Computed values

r2SCAN+rVV10 gives ScNi2B2 in No. 15 a D(E) averaged from about 0.2 eV below to about 0.2 eV above E_F of 0.510 states/eV per atom.